crystal & symmetry & system & functional & remark & result \\
\hline
the product complex of the gas-phase ligand exchange SnCl2 + Si2H6 → SnHCl + SiH3SiH2Cl & - & singlet & PW6B95-D3(BJ)//ωB97X-D3(BJ) & not checked against measurements & relative enthalpy at 298 K (vs. separated reactants) 25.7 kJ mol⁻¹ \\
Si46N32C26H28 model of a-SiCN:H at 21 at% H & - & reaction Si-H + H2O → Si-OH + H2 of one molecule with one Si-H bond, at one 1.48 Å bond picked as typical, with the attacked Si bonded to 1 H, 1 N and 2 C, and the leaving H to 1 Si, in the product & r2SCAN+rVV10 & the glass is a bond-switching model & Si–O_mol distance at the attacked Si 1.63 angstrom \\
gas-phase ion-pair formation e⁻ + InMe2(NCO) → InMe2⁺ + NCO⁻ + e⁻ & - & - & ωB97M-V//ωB97X-D3(BJ) & not checked against measurements & thermochemical onset at 0 K 6.51 eV \\
a-Al2O3 with OH coverage of 7.2 nm⁻² & - & Sn atom (bonded to 4 Cl, and to O of the surface) of intact adsorbed SnCl4, adsorption density 0.90 nm⁻² & r2SCAN on r2SCAN+rVV10 geometries & one small patch, and a learned potential made the glass; the surface is metastable, as it has a lower form & initial-state Bader charge of Sn (no core hole) 2.20 e; Bader charge of Sn with the core hole (hole charge included) 2.36 e; increase in the adsorbate's Bader electron population with the core hole (an overestimate of the charge transfer) 0.25 \\
β-trisilicon tetranitride & P6_3/m, #176 & defect pair of Si on the N site and a N vacancy, N sites: CN = 3 to Si, d_avg = 1.73 Å, and CN = 3 to Si, d_avg = 1.74 Å, M = 0 μB (q = +2), 1 μB (q = +1), metastable at q = +1 & DD-r2SCAN & - & (+1/+2) thermodynamic transition level above the valence band edge 3.33 eV; (+1/+2) thermodynamic transition level below the conduction band edge 3.62 eV \\
amorphous 3:1:2 indium-gallium-zinc oxide & - & O atom (bonded to 3 In and 1 Zn at 2.04 to 2.27 Å), non-defective cell, melt-quench realization 3 & LAK on r2SCAN geometries & such values missed their lab check; a learned potential made the glass & C_Q(¹⁷O) 2.08 MHz \\
CC(CF3)O on the (0001) surface of ruthenium & - & - & optB88-vdW//rev-vdW-DF2 & the same calculation in rev-vdW-DF2 missed its lab check & formation energy w.r.t. CH4(g) + H2O(g) + HF(g) + H2(g) 4.59 eV \\
atomic O on (CH3)3CN-precovered Mo(110) (2.9 (CH3)3CN/nm²) & - & slab cell with a surface area of 1.75 nm² & r2SCAN+rVV10//rev-vdW-DF2 & the same calculation in rev-vdW-DF2 missed its lab check on clean surfaces & formation energy w.r.t. H2O(g) + H2(g) -2.02 eV \\
gas-phase reaction [La(SMe)3]2 → 2 La(SMe)3 & - & - & r2SCAN-D4//PBE0-D3(BJ) & not checked against measurements & dissociation enthalpy ΔH at 298 K 254.3 kJ mol⁻¹ \\
ordered Ga0.125Al0.875N & Cm, #8 & substitutional W impurity at the Al site, ordered-alloy cell, site 4b, N coordination number 4, mean interatomic distance to these N atoms 1.89 Å & r²SCAN & - & QTAIM charge of the W atom with the defect in the +3 charge state 2.57 e; QTAIM charge of the W atom with the defect in the +2 charge state 2.28 e; QTAIM charge of the W atom with the defect in the +1 charge state 1.95 e \\
W(110) with 1/4 ML of substitutional Mg in the topmost layer & - & - & GGA-PBEsol & the added element's arrangement is assumed & work function Φ 4.50 eV \\
gas-phase reaction Mg(acac)2(NH3) → Mg(acac)2 + NH3 & - & acac: acetylacetonato & ωB97M(2)//PBE0-D3(BJ) & not checked against measurements & ΔH_diss(298 K) of the bond 51.7 kJ mol⁻¹ \\